DFT results

crystal; space group; system; method; remark; result
4H-silicon carbide; P6₃mc; substitutional magnesium on the silicon site neighboring substitutional oxygen on the carbon site, 4H polytype, charge +1, spin 1/2, on the hexagonal site of C and the quasi-cubic site of Si, about C1 symmetry, nucleus: C with 4 Si at 1.88 to 1.90 Å, 2.89 Å from the atom with the most spin, the lower in isotropic coupling's size of 2 such; hybrid DFT (HSE06); -; "A_iso(¹³C) 13.8 MHz; ¹³C anisotropic hyperfine parameter b (A∥ = a + 2b) 6.64 MHz; Voronoi spin population of the atom 0.060 electrons; spin-up minus spin-down s occupation in the atom's PAW sphere 0.003 electrons; l = 1 component of the spin population in the atom's PAW sphere 0.035 electrons"
hydroxylated monoclinic HfO2(-111), with 2.3 terminal OH and 2.3 bridging OH per nm²; -; "N atom (bonded to 2 C and Hf; one of 4 alike) of intact adsorbed Hf(NEt2)4, coverage 0.57 per nm²"; r2SCAN+rVV10; at best metastable, as a reacted form is lower; "interatomic distance between bonded N and C atoms 1.45 Å; interatomic distance between bonded N and Hf atoms 2.07 Å; height above the topmost non-hydrogen atom of the adsorbate-free surface 2.3 Å"
α-gallium nitride; -; substitutional manganese on the gallium site neighboring substitutional tin on the gallium site, charge +1, spin 2, about C1 symmetry, nucleus: Ga with 4 N at 1.94 to 1.95 Å, 3.12 Å from the atom with the most spin, mean of 2 alike; PBEsol on HSE06 geometries; the isotropic part lacks core polarization; "isotropic hf interaction constant a of ⁶⁹Ga 17.9 MHz; axial hyperfine coupling constant b of ⁶⁹Ga (with A∥ = a + 2b) 1.09 MHz"
a-GaZnO (Ga:Zn = 1:2); -; "O atom (neighbours Ga at 1.93 Å (which has 4 O), Ga at 1.93 Å (4 O), Zn at 2.08 Å (3 O), Zn at 2.23 Å (4 O); 4.88 Å from the defect) at an O vacancy holding one H (charge 0; as H on metal; the missing O was bonded to 1 Ga and 3 Zn; nearest metals Ga at 1.7 Å, Zn at 2.0 Å, Zn at 2.8 Å, Zn at 3.1 Å and Ga at 3.5 Å)"; HSE06 on r2SCAN geometries; "not checked against measurements; a learned potential made the glass; the structure isn't a minimum in HSE06; it may ionize in a larger cell; this form is never the stable one in HSE06"; "¹⁷O isotropic hfcc -110 MHz; principal ¹⁷O hyperfine coupling constant of smallest magnitude -103 MHz; ¹⁷O hyperfine principal value (intermediate in magnitude) -103 MHz; ¹⁷O hyperfine tensor eigenvalue of greatest magnitude -125 MHz"